compound; case; method; remark; result
YAG (YAG); Ti_{i}; DFT-r2SCAN; this charge state isn't settled; closest titanium–oxygen distance, charge state -2 2.12 Å
thermal ALD of Mo on Mo(110) from Mo(C6H6)(CO)3, then CH3CH2I, then H2; doses: 10 Pa for 2 s then 100 Pa for 10 s then 100 Pa for 10 s, with 5 s purges; a mean-field microkinetic model on RPBE//rev-vdW-DF2 (worse than guessing on published processes); "this model missed its lab check; the model has no sink for the precursor's carbon, so any that stays limits growth; self-limited growth, with solid C favoured; the precursor alone deposits more if its residues can form a compound; growth that counts as self-limited may still rise with the dose"; net growth per cycle (GPC) of Mo at 400 °C 0.97 atoms/nm²
dissociative electron attachment to gas-phase MoF4Cl yielding MoF4⁻ + Cl; -; CCSD(T)//ωB97X-D3(BJ); "not checked against measurements; some of this molecule's thresholds have a large triples correction"; thermochemical reaction threshold ΔE(0 K) 0.11 eV
silicon; nearest-neighbor O_{i}–Au_{Si} pair, charge +1, atom: Si with 1 O at 1.63 Å, 2 Si at 2.33 Å and 1 Au at 2.42 Å, 1.6 Å from the defect; PBEsol ΔSCF on r2SCAN geometries; "such values missed their lab check; one k-point can split like atoms by about 0.3 eV; the frozen core may make Si's shifts 10 to 20% too large; less sure, as charge may have moved towards the hole"; Si 2p core-level shift relative to the perfect crystal 0.86 eV
a Si dangling bond (backed by two Si and one O) near the interface of HfSiO4 on Si(001); 0.6 Å into the Si from interface 2, the lower (001) face of Si against HfSiO4, total charge 0, reaction: Si• + H2 → Si-H + H; r2SCAN+rVV10; "one path at one site in one model; the released atom ends up bonded, not free; the same calculation in HSE06 missed its lab check"; "initial-state energy relative to the isolated neutral dangling bond and gas-phase H2 0.00 eV; transition-state energy, ETS, with the bare neutral dangling bond and H2 in the gas phase as the energy zero 0.74 eV; final-state energy relative to the isolated neutral dangling bond and gas-phase H2 -0.35 eV; reaction energy from isolated reactants to isolated products 1.14 eV"
an isolated pair of neutral O and Ag atoms; lowest electronic state found, relative to the separate atoms; scalar-relativistic MP2; not checked against measurements; "interatomic potential at 0.5 Å 760.5 eV; interatomic potential at 0.6 Å 413.0 eV; interatomic potential at 0.7 Å 232.5 eV; interatomic potential at 0.8 Å 136.4 eV; interatomic potential at 0.9 Å 82.19 eV; interatomic potential at 1 Å 49.87 eV"
HCl(ads) on TiSi2(111) (C54 phase, Si termination) with a precoverage of 8.8 Si/nm²; surface cell area 1.36 nm²; RPBE//rev-vdW-DF2; the same calculation in rev-vdW-DF2 missed its lab check on clean surfaces; "adsorption energy E_ads (negative = bound) 0.04 eV; adsorption energy difference from the bare surface (positive if weaker) 0.01 eV"
otherwise hydrogen-terminated Si(001) 2x1 surface; reaction PH3(g) → PH2* + H* (dissociative adsorption) at the two atoms of one dimer (bare Ge and bare Ge), 2.36 nm² surface cell; ωB97M-V//r2SCAN+rVV10 with a CCSD(T) cluster correction; r2SCAN+rVV10 missed its lab check on barriers; "activation energy from the adsorbed state 0.91 eV; ETS relative to separated reactants -0.04 eV; backward reaction barrier 1.86 eV"
barium-doped ZrO2 in the polar Pca2_1 phase, Ba on 3.12% of cation sites with compensating V_O on 1.56% of O sites; (001) film, biaxial strain ε = -3%, one Zr31BaO63 quasirandom cell, lowest-lying unconstrained +P to −P path found, 32 f.u.; r2SCAN+rVV10; -; "transition-state cell volume normalized per cation site 32.90 Å^3; theoretical VBM–CBM gap (at the transition state) 4.12 eV"
fluorinated wurtzite ZnO(0001), with 5.6 bridging F per nm²; etch step *ZnF + HF(g) → *ZnF-F + H (on 1 O) (HF splitting its H-F bond), at a site with one O that starts bonded to Zn at 1.93, Zn at 1.93, Zn at 1.93 and Zn at 1.98 Å, 1.08 nm² cell; RPBE//r2SCAN+rVV10; "not checked against measurements; the polar slab has an unscreened field"; "E_ads of the reactant (negative if bound) -0.59 eV; energy of the product state with respect to the non-interacting reactants 0.17 eV"
NF3 adsorption complex on hydroxylated m-HfO2(-111) (2.3 terminal OH/nm², 2.3 bridging OH/nm², 2.3 H2O/nm²); molecularly adsorbed at 0.76 per nm²; ωB97M-V//r2SCAN+rVV10; "not checked against measurements; at best metastable, as a reacted form is lower in r2SCAN+rVV10"; adsorption energy (negative if bound) -0.44 eV
amorphous phase of In-Ga-Zn-O with 10:1:1 cation stoichiometry; "O atom (bonded to 4 In; 3.85 Å from the defect) at an O vacancy holding two H (charge +2; as one H on metal and a hydroxyl; the missing O was bonded to 3 In; nearest metals In at 1.8 Å, In at 2.3 Å, In at 2.3 Å, In at 3.2 Å and In at 3.6 Å)"; HSE06 on r2SCAN geometries; "such values missed their lab check; a learned potential made the glass"; C_Q(¹⁷O) 2.70 MHz